First-principles data

With PET-OMat-S (machine-learned potential), we obtain for PbGa<sub>2</sub>H<sub>2</sub> [P-3m1] a Voigt–Reuss–Hill shear modulus of 9.93 GPa, a VRH Young's modulus of 27.50 GPa, a c<sub>11</sub> of 78.13 GPa, a c<sub>12</sub> of 50.14 GPa, a c<sub>13</sub> of 27.31 GPa and a c<sub>33</sub> of 36.97 GPa.
Calculations on TlH<sub>2</sub>F [P4/mmm] with SCAN yield a near-Fermi-level density of states (DOS, window half-width ≈ 0.2 eV) of 0.092 states/eV per atom.
Calculations on LuScAl2O6 [P21/c] with PBE (remark: without LO-TO splitting) yield a top zone-centre optical mode of 803 cm-1.
With HSE06@PBE, we obtain for As<sub>2</sub>O<sub>5</sub> [Fdd2] (+2.4% biaxial (100) strain at constant perpendicular cell length) a calculated band gap E<sub>g</sub> of 3.92 eV.
With MACE-MPA-0 (machine-learned potential), we obtain for K<sub>2</sub>Y<sub>2</sub>S<sub>3</sub>O [Pm] a heat of formation of -2.09 eV atom⁻¹.
With PBE, we obtain for Au4N3Br2Cl [C2] (-3% uniaxial strain along [100]) a near-Fermi-level density of states (DOS, window half-width ≈ 0.2 eV) of 0.256 states/eV per atom, an E(ε) − E(0) of 2.716 meV atom⁻¹ and a longitudinal stress in uniaxial tension (+) or compression (−) of -1.350 GPa.
With EAM (force field), we obtain for FeCu3 [P4/mmm] (+2.4% biaxial strain in the (001) plane) (remark: doubtful) an E(ε) − E(0) of 2.592 meV atom⁻¹ and an average in-plane normal stress (+ tensile, − compressive) of 1.197 GPa.
Calculations on SnSiO<sub>4</sub> [P2] (-4.5% strain applied along the [010] axis) with rigid-ion Morse (force field) yield a V/N of 14.2 Å³ per atom.
With MACE-MPA-0 (machine-learned potential), we obtain for Mg3S2Se [I-4m2] a heat of formation of -1.36 eV atom⁻¹.
With PBEsol, we obtain for Co<sub>2</sub>PdNiGe<sub>4</sub> [Pm] (+0.75% isotropic strain within the (001) plane) a V/N of 13.7 Å³ per atom.
With LDA, we obtain for In<sub>2</sub>V<sub>2</sub>O<sub>3</sub>S<sub>3</sub> [C2] (treated as non-magnetic) (remark: doubtful: it includes the strain energy of another functional's geometry) a total energy referenced to the ferromagnetically initialised calculation of 48.00 meV per V atom.
With r2SCAN, we obtain for Ag<sub>5</sub>In<sub>4</sub>Sn [Cm] a lattice parameter a of 19.44 Å, a lattice parameter b of 3.089 Å, a unit-cell edge length c of 7.196 Å, a density of 8.594 g/cm^3, an average nearest-neighbor distance of 2.899 Å and a β (conventional cell) of 92.01 degrees.
Calculations on SnSiC<sub>2</sub> [P3m1] with MACE-MPA-0 (machine-learned potential) yield a bulk elastic modulus of 161 GPa.
Calculations on TaVCo6 [P-6m2] with r2SCAN yield a heat of formation of -0.01 eV atom⁻¹.
With PBE, we obtain for SrCa2Zr2Nb2O12 [R-3m] a calculated E<sub>g</sub>^dir of 2.135 eV.
Calculations on MnSe<sub>2</sub> [Pa-3] with r2SCAN+rVV10 (remark: not the ground state) yield a total magnetic moment per atom of 0.99 μ_B/atom. Measurements on MnSe2 (P-3m1) find a saturation moment per atom of 1.3 μB (monolayer, film, approximate, MBE-grown on GaSe-seeded GaAs).